the gas-phase dissociative electron attachment e⁻ + PhOMe → OPh⁻ + CH3, parent molecule: anisole
functional: B2GP-PLYP-D3(BJ)//ωB97X-D3(BJ)
remark: not checked against measurements
thermochemical threshold at 0 K: 0.42 eV

Ga–O bond cleavage in the gallium silicate cluster model [Ga(OH)3–OSi(OH)3]⁻ by aqueous HF, extra explicit waters: 3, etchant: 1 M, path: new group binds to the metal first
functional: ωB97M-V/SMD//B3LYP-D4
remark: this method missed its lab check; the metal has fewer neighbors than in many solids, so may react far more easily than its film; the metal may hold too few waters; ωB97M-V's barriers on metals are below measured ones; forms with a further bridge, which can be much lower, were left out
Gibbs free energy barrier at 25 °C (largest rise from the reactants or any preceding minimum): 56.7 kJ mol⁻¹
per-bond log10 TST rate (rate in s⁻¹) for 1 M etchant at T = 25 °C: 2.9